DFT results

cubic gallium(III) arsenide, gallium-site barium, charge -1, Ba relaxed off the site / DFT-HSE06 (remark: its small supercell probably lowers the symmetry; from a small supercell, whose images affect the defect strongly) / distance r(Ba–As) to the 3 nearest As atoms adjacent to Ba or to its site before relaxation 2.98 Å / Ba–As distance (4th nearest As among the neighbors of Ba and of its original site) 3.01 Å